| formula | space group | functional | d ln M/d ln V | bulk modulus [GPa] |
|---|---|---|---|---|
| Y$_{6}$ZnAl | I4/mmm, no. 139 | r²SCAN | 0.30 | 48.6 |